First-principles data

| Crystal | Symmetry | Case | Theory | Remark | Result |
|---|---|---|---|---|---|
| Hf1 Ni2 Si2 | #139 | - | DFT (LDA) | - | DOS near EF (about ±0.4 eV) 0.556 states/eV per atom |
| Nb1 V1 W1 | #74 | - | rev-vdW-DF2 | - | DOS near EF (about ±0.4 eV) 0.600 states/eV per atom |
| CrB-type zirconium monosilicide | - | Sn replacing Si, 1 in every 12 substituted | hybrid DFT (HSE06) | - | DOS near EF (about ±0.4 eV) 0.275 states/eV per atom |
| Co12 Ta1 Ti1 W2 | #38 | neutral missing Co atom (site 2 of 6), 32-atom supercell | EV93 | - | DOS near EF (about ±0.4 eV) 0.981 states/eV per atom |
| Pd1 V7 | #139 | Pt replacing Pd, 1 in every 4 substituted | hybrid DFT (HSE06) | - | DOS near EF (about ±0.4 eV) 0.634 states/eV per atom |
| Cu3 Ti5 | #123 | Nb replacing Ti (site 2 of 3), 1 in every 20 substituted | hybrid DFT (HSE06) | - | DOS near EF (about ±0.4 eV) 0.565 states/eV per atom |
| iridium oxide | #136 | - | rMS-RPBEl | - | DOS near EF (about ±0.4 eV) 0.464 states/eV per atom |
| Al1 Ba2 In4 Mg3 | #115 | - | optPBE-vdW | - | DOS near EF (about ±0.4 eV) 0.456 states/eV per atom |
| Al9 Ba1 Pd2 | #191 | - | DFT (PBEsol) | - | DOS near EF (about ±0.4 eV) 0.360 states/eV per atom |
| TaRh7 | Fm-3m | Ru substituting for Rh (next to 12 Rh), 1 in 28 | hybrid DFT (HSE06) | - | DOS near EF (about ±0.4 eV) 0.687 states/eV per atom |
| Ba3Pt7Sn2 | C2/m | - | TM | - | DOS near EF (about ±0.4 eV) 0.408 states/eV per atom |
| C1 N2 Nb3 | #155 | neutral N antisite on the C site, 48-atom supercell | HSE12 | - | DOS near EF (about ±0.4 eV) 0.261 states/eV per atom |
| Mo14 Ta1 W1 | #123 | Nb replacing Mo (site 3 of 5), 1 in every 28 substituted | r2SCAN+SOC | - | DOS near EF (about ±0.4 eV) 0.503 states/eV per atom |
| Mo1 Nb2 S8 V1 | #25 | neutral missing S atom (next to 1 Mo and 2 Nb), 24-atom supercell | r2SCAN+D3(BJ) | - | DOS near EF (about ±0.4 eV) 0.339 states/eV per atom; spin polarisation in the vicinity of the Fermi level -28.24 %; net spin magnetic moment per cell 4.873 Bohr magnetons; largest on-site spin moment 1.226 Bohr magnetons |
| Ni1 P1 Ta1 | #62 | neutral missing Ta atom, 24-atom supercell | SOGGA | - | DOS near EF (about ±0.4 eV) 0.483 states/eV per atom |
| antiperovskite Fe3ZnC | - | - | hybrid DFT (HSE06) | doubtful: the cells may differ in a second way, such as a distortion that only some of them made, so their differences needn't come from the stated change | DOS near EF (about ±0.4 eV) 0.425 states/eV per atom; spin polarisation in the vicinity of the Fermi level -66.16 %; largest on-site spin moment 2.950 Bohr magnetons |
| Bi2 Na1 O6 Ru1 | #146 | neutral Ru antisite on the Bi site (site 1 of 2), 30-atom supercell | DFT (PBEsol) | - | DOS near EF (about ±0.4 eV) 0.534 states/eV per atom |
| Ba2 Ir3 O9 | #197 | Sb replacing Ir, 1 in every 6 substituted | HSE03 | - | DOS near EF (about ±0.4 eV) 0.243 states/eV per atom |
| Hf1 Te4 Ti1 | #10 | In replacing Hf, 1 in every 4 substituted | SG4 | - | DOS near EF (about ±0.4 eV) 0.453 states/eV per atom |
| N1 Ni6 Zn2 | #123 | Co replacing Zn, 1 in every 8 substituted | DFT (PBEsol) | - | DOS near EF (about ±0.4 eV) 0.820 states/eV per atom; spin polarisation in the vicinity of the Fermi level -20.82 %; net spin magnetic moment per cell 4.907 Bohr magnetons; largest on-site spin moment 1.977 Bohr magnetons |
| C1 N5 Ta5 W1 | #6 | F replacing N (site 1 of 5), 1 in every 10 substituted | HISS | - | DOS near EF (about ±0.4 eV) 0.207 states/eV per atom |
| Mo1 Nb2 Si8 W1 | #35 | neutral W antisite on the Si site (next to 1 Mo, 4 Nb and 5 Si), 36-atom supercell | hybrid DFT (HSE06) | - | DOS near EF (about ±0.4 eV) 0.225 states/eV per atom |
| In1 La2 Zn2 | #127 | neutral La antisite on the In site, 30-atom supercell | r2SCAN+D3(BJ)+SOC | - | DOS near EF (about ±0.4 eV) 0.787 states/eV per atom |
| Ge2 Nb9 Pd25 | #8 | short dopant–dopant distance | DFT (PBEsol) | - | DOS near EF (about ±0.4 eV) 0.582 states/eV per atom; pair association energy (negative favors association) 1.028 eV |
| Al9 Nb1 Ti2 | #71 | neutral N interstitial defect, 36-atom supercell | optB88-vdW | - | DOS near EF (about ±0.4 eV) 0.318 states/eV per atom |
| Ag2 Ba1 Bi2 | #67 | Au replacing Bi (5-fold site), 1 in every 12 substituted | hybrid DFT (HSE06) | doubtful | DOS near EF (about ±0.4 eV) 0.201 states/eV per atom |
| Al1 Hf5 Sn2 | #15 | neutral missing Al atom, 32-atom supercell | MS-PBEl | - | DOS near EF (about ±0.4 eV) 0.935 states/eV per atom |
| CaRh3Sn2 | P6mm | Sr substituting for Ca, 1 in 6 | DFT (PBEsol) | - | DOS near EF (about ±0.4 eV) 0.530 states/eV per atom |
| Ag1 Cu6 | #139 | Au replacing Ag, 1 in every 5 substituted | TASK | - | DOS near EF (about ±0.4 eV) 0.261 states/eV per atom |
| Au7AgIn6Sn2 | Pmm2 | Ga substituting for Sn (next to 2 Ag and 5 Au), 1 in 4 | hybrid DFT (HSE06) | - | DOS near EF (about ±0.4 eV) 0.286 states/eV per atom |
| Bi1 Sc2 Te3 Y2 | #65 | - | hybrid DFT (HSE06) | - | DOS near EF (about ±0.4 eV) 0.512 states/eV per atom; modulus of rigidity (Hill average) 30.38 GPa; Young's modulus E in the Hill approximation 78.86 GPa; ΔE_mix vs. Cmmm Sc4BiTe3 and Cmmm Y4BiTe3 23.91 meV atom⁻¹; Poisson's ratio (Voigt–Reuss–Hill average) 0.298; longitudinal wave velocity of the polycrystalline aggregate 4.046 km s⁻¹ |
| Ga1 Ti1 | #2 | neutral H interstitial defect, 32-atom supercell | DFT (LDA) | - | DOS near EF (about ±0.4 eV) 0.733 states/eV per atom |